| compound | case | functional | remark | energy of mixing from MgSbSe3 and MgSbS3 as such sheets [meV/atom] |
|---|---|---|---|---|
| ordered MgSbSe2.5S0.5 | 2D sheet | PBE | doubtful: the cell and its end members may not have kept one structure | -0.016 |